## trigonal Mg2Ti4CN (space group P-3m1, #164), -2% uniaxial strain along [0001]
HSE06 results
calculated band gap: 0.0 eV